First-principles data

crystal; space group; system; theory; remark; result
F6LuY; P2/m; -; r2SCAN; -; "lowest ω_opt(Γ) (< 0 if imaginary) -30.74 cm⁻¹; average electronic part of the relative permittivity 2.310; mean long-wavelength refractive index 1.520"
AsIn3P2; Cc; -; PET-OMat-S+D3(BJ) (machine-learned potential); -; lowest ω_opt(Γ) (< 0 if imaginary) 43.34 cm⁻¹
O4TiW; Cmmm; -; PBE; -; lowest ω_opt(Γ) (< 0 if imaginary) 141.7 cm⁻¹
Br3Sb; C2/m; -; PET-MAD-S 1.6+D3(BJ) (machine-learned potential); -; lowest ω_opt(Γ) (< 0 if imaginary) -40.78 cm⁻¹
MoSe2; -; sheet, +1% biaxial strain in its plane; LAK; -; lowest ω_opt(Γ) (< 0 if imaginary) 161.6 cm⁻¹
β-NaS; -; under uniaxial strain of -0.5% in the [0001] direction; PBE; -; lowest ω_opt(Γ) (< 0 if imaginary) 67.53 cm⁻¹
CoMoO6Sc2; C2/m; -; SevenNet-l3i5 (machine-learned potential); -; lowest ω_opt(Γ) (< 0 if imaginary) 28.49 cm⁻¹
Cs2I3Rb; I4/mmm; -; MACE-MPA-0+D3(BJ) (machine-learned potential); -; lowest ω_opt(Γ) (< 0 if imaginary) 13.67 cm⁻¹
AlNbO4; Pbcn; (001) in-plane biaxial strain of +1.2%; PBEsol; -; "lowest ω_opt(Γ) (< 0 if imaginary) 91.99 cm⁻¹; average electronic part of the relative permittivity 5.534; mean long-wavelength refractive index 2.352"
AsGa3Sb2; Imm2; under uniaxial strain of -2.4% in the [100] direction; PET-OMAD-S (machine-learned potential); -; lowest ω_opt(Γ) (< 0 if imaginary) 55.86 cm⁻¹
CuAu-ordered GaP0.5As0.5; P-4m2; (001) in-plane biaxial strain of +0.5%; PBE; -; lowest ω_opt(Γ) (< 0 if imaginary) 89.48 cm⁻¹
CdIn2O6Sn; P-6m2; -; MACE-MPA-0 (machine-learned potential); -; lowest ω_opt(Γ) (< 0 if imaginary) -151.6 cm⁻¹
CoNa2NiO4; P-3m1; -; SevenNet-0 (machine-learned potential); -; lowest ω_opt(Γ) (< 0 if imaginary) -54.75 cm⁻¹
cubic BiK3; -; -; rev-vdW-DF2; -; lowest ω_opt(Γ) (< 0 if imaginary) 57.23 cm⁻¹
PtSi; P213; -; PBEsol; -; lowest ω_opt(Γ) (< 0 if imaginary) 53.95 cm⁻¹
dolomite-type B2O6SnSr; -; (0001) in-plane biaxial strain of +2%; PBE; -; "lowest ω_opt(Γ) (< 0 if imaginary) 113.6 cm⁻¹; average electronic part of the relative permittivity 3.245; mean long-wavelength refractive index 1.801; refractive index difference n_e − n_o -0.179"
IrSi2Ta; Pmn21; -; PET-MAD-S 1.6 (machine-learned potential); -; lowest ω_opt(Γ) (< 0 if imaginary) 68.09 cm⁻¹
NiRu3Si8; Pm-3m; -; vdW-DF-C09; -; lowest ω_opt(Γ) (< 0 if imaginary) -85.70 cm⁻¹
HfN; P63/mmc; at 5 GPa; PBEsol; -; lowest ω_opt(Γ) (< 0 if imaginary) 136.8 cm⁻¹
NbSi; Cmmm; -; WC; -; lowest ω_opt(Γ) (< 0 if imaginary) -87.40 cm⁻¹
In2AgCuCl8; P-4; -; SevenNet-l3i5 (machine-learned potential); doubtful: it relaxed to a cell whose proportions differ from the given one's by over 8%; lowest ω_opt(Γ) (< 0 if imaginary) 25.61 cm⁻¹
FeMn2; P-3m1; -; rVV10; doubtful; lowest ω_opt(Γ) (< 0 if imaginary) 126.4 cm⁻¹
SiGe; Pmna; -1% biaxial strain in the (001) plane; PET-MAD-S 1.6 (machine-learned potential); -; lowest ω_opt(Γ) (< 0 if imaginary) 80.88 cm⁻¹
SeSnTeZn; R3m; -; PET-OMAD-S (machine-learned potential); -; lowest ω_opt(Γ) (< 0 if imaginary) 64.19 cm⁻¹
Cl4PdRb2; P4/mmm; -; PBE; -; lowest ω_opt(Γ) (< 0 if imaginary) 60.69 cm⁻¹
CaCdF4; P4/mmm; (100) in-plane biaxial strain of +1.6%; PBEsol; -; lowest ω_opt(Γ) (< 0 if imaginary) 111.7 cm⁻¹
Al2Cu; P-3m1; -; PBEsol; -; lowest ω_opt(Γ) (< 0 if imaginary) 161.5 cm⁻¹
NiAs-type MnSe; -; (0001) in-plane biaxial strain of +3%; PBE+U; -; lowest ω_opt(Γ) (< 0 if imaginary) 87.18 cm⁻¹
Ga3PSb2; Imm2; -; PBE; -; lowest ω_opt(Γ) (< 0 if imaginary) 55.59 cm⁻¹
ordered Na0.5Li0.5Ta0.5Nb0.5O3; R3; -; PBEsol; -; lowest ω_opt(Γ) (< 0 if imaginary) 125.7 cm⁻¹
As4Mo3Nb; Pm; -; PET-MAD-S 1.6 (machine-learned potential); -; lowest ω_opt(Γ) (< 0 if imaginary) 111.9 cm⁻¹
PtBi; P63/mmc; on the lattice of PtSn; PET-OMAD-S (machine-learned potential); -; lowest ω_opt(Γ) (< 0 if imaginary) 94.72 cm⁻¹